crystal & space group & functional & result \\
\hline
CaAg(SeO$_3$)$_2$ & C2/c, #15 & DFT-r2SCAN & elastic constant (C46) 0.0 GPa \\
BaLa$_2$NiO$_5$ & Immm, #71 & r²SCAN+U & elastic constant (C11) 232 GPa; elastic constant (C12) 60.6 GPa; elastic constant (C13) 95.1 GPa; elastic constant (C22) 215 GPa; elastic constant (C23) 65.2 GPa; elastic constant (C33) 211 GPa \\